anatase-type TiO<sub>2</sub>, (001) film coherently strained to LaNiO<sub>3</sub>, space group I41/amd; r²SCAN+rVV10 (remark: not checked against measurements); O weight at the valence band maximum (VBM): 0.97; proportion of the conduction band edge derived from titanium states: 0.98
RP-phase Sr<sub>2</sub>TiO<sub>4</sub> with 4 Ba_Sr per 4 f.u., most stable of the configurations tested, unstressed P4/nmm structure; r²SCAN+rVV10 (remark: not checked against measurements); O weight at the valence band maximum (VBM): 0.95; proportion of the conduction band edge derived from titanium states: 0.96
anatase TiO2 with 1 Ba for Ti and 1 O vacancy in 8 formula units, lowest arrangement found, stress-free, space group Cm; r²SCAN+rVV10 (remark: not checked against measurements; the anatase cell is probably only metastable; the anatase cell is partly reconstructed; functionals give different space groups); O weight at the valence band maximum (VBM): 0.94; Ti weight at the valence band maximum (VBM): 0.05; proportion of the conduction band edge derived from titanium states: 0.97
anatase-type TiO<sub>2</sub>, I41/amd phase, no external stress; r²SCAN+rVV10 (remark: not checked against measurements); O weight at the valence band maximum (VBM): 0.97; proportion of the conduction band edge derived from titanium states: 0.98
rutile TiO2 with 2 B for Ti and 1 O vacancy in 16 formula units, lowest arrangement found, stress-free, space group P1; r²SCAN+rVV10 (remark: not checked against measurements); O weight at the valence band maximum (VBM): 0.97; proportion of the conduction band edge derived from titanium states: 0.94; proportion of the conduction band edge derived from oxygen states: 0.06
perovskite SrTiO3 with 4 Sn for Ti in 8 formula units, one quasi-random cell, stress-free, space group Cc; r²SCAN+rVV10 (remark: not checked against measurements); O weight at the valence band maximum (VBM): 0.97; proportion of the conduction band edge derived from titanium states: 0.88; proportion of the conduction band edge derived from oxygen states: 0.09
perovskite CaTiO<sub>3</sub>:Ga,Nb (1 Ga_Ti + 1 Nb_Ti per 8 f.u.), energetically preferred among sampled configurations, mechanically free, P1 structure; r²SCAN+rVV10 (remark: not checked against measurements); O weight at the valence band maximum (VBM): 0.94; proportion of the conduction band edge derived from titanium states: 0.75; proportion of the conduction band edge derived from niobium states: 0.18; proportion of the conduction band edge derived from oxygen states: 0.05
rutile TiO<sub>2</sub>–SiO<sub>2</sub> with (001) superlattice ordering, 1 and 1 cation planes in turn, stress-free, space group Cmmm; r²SCAN+rVV10 (remark: not checked against measurements); O weight at the valence band maximum (VBM): 0.99; proportion of the conduction band edge derived from titanium states: 0.83; proportion of the conduction band edge derived from oxygen states: 0.10; proportion of the conduction band edge derived from silicon states: 0.06
rutile TiO<sub>2</sub> with 1 Ti replaced by Mg and 1 oxygen vacancy in a supercell of 8 formula units, (110) epilayer, -2% biaxial strain, most stable atomic arrangement identified, sp. gr. Cm; r²SCAN+rVV10 (remark: not checked against measurements; for one orientation of the dopants); O weight at the valence band maximum (VBM): 0.97; proportion of the conduction band edge derived from titanium states: 0.92; proportion of the conduction band edge derived from oxygen states: 0.08
rutile-type TiO<sub>2</sub> with 6 Zr substituted for Ti per 8 formula units, one SQS supercell relaxed to zero stress, Cm symmetry; r²SCAN+rVV10 (remark: not checked against measurements); O weight at the valence band maximum (VBM): 0.99; proportion of the conduction band edge derived from titanium states: 0.83; proportion of the conduction band edge derived from oxygen states: 0.09; proportion of the conduction band edge derived from zirconium states: 0.08
NaCl-type MgO with 2 Be substituted for Mg per 16 formula units, one quasi-random supercell, (001)-oriented film, +2% epitaxial strain, P1 symmetry; r²SCAN+rVV10 (remark: not checked against measurements); O weight at the valence band maximum (VBM): 0.98; proportion of the conduction band edge derived from oxygen states: 0.50; proportion of the conduction band edge derived from magnesium states: 0.40; proportion of the conduction band edge derived from beryllium states: 0.10
SrTiO<sub>3</sub> (perovskite, 4 f.u. cell, 3 Ba in place of Sr), lowest arrangement found, (110) film at 0% biaxial strain, space group Pm; r²SCAN+rVV10 (remark: not checked against measurements; for one orientation of the dopants); O weight at the valence band maximum (VBM): 0.99; proportion of the conduction band edge derived from titanium states: 0.90; proportion of the conduction band edge derived from oxygen states: 0.08
rutile TiO<sub>2</sub> supercell (8 formula units) with 2 Ga substituting for Ti and 2 Cl for O, most stable configuration found, cell and ions fully relaxed, Cm symmetry; r²SCAN+rVV10 (remark: not checked against measurements); O weight at the valence band maximum (VBM): 0.79; Cl weight at the valence band maximum (VBM): 0.18; proportion of the conduction band edge derived from titanium states: 0.82; proportion of the conduction band edge derived from oxygen states: 0.09; proportion of the conduction band edge derived from gallium states: 0.08
strontium-doped TiO<sub>2</sub> anatase (1 Sr in place of titanium and 1 vacant oxygen site in 12 formula units), energetically preferred among sampled configurations, mechanically free, P1 structure; r²SCAN+rVV10 (remark: not checked against measurements; the anatase cell is partly reconstructed); O weight at the valence band maximum (VBM): 0.93; Ti weight at the valence band maximum (VBM): 0.06; proportion of the conduction band edge derived from titanium states: 0.95; proportion of the conduction band edge derived from oxygen states: 0.05
a (001) superlattice of anatase TiO2 and HfO2, 3 and 1 cation planes in turn, stress-free, space group C2; r²SCAN+rVV10 (remark: not checked against measurements; its symmetry isn't settled); O weight at the valence band maximum (VBM): 0.97; proportion of the conduction band edge derived from titanium states: 0.97
La-doped rutile TiO<sub>2</sub> with 2 La replacing Ti and 2 interstitial Li per 8 formula units, lowest arrangement found, stress-free, space group Ima2; r²SCAN+rVV10 (remark: not checked against measurements); O weight at the valence band maximum (VBM): 0.98; proportion of the conduction band edge derived from titanium states: 0.93; proportion of the conduction band edge derived from oxygen states: 0.05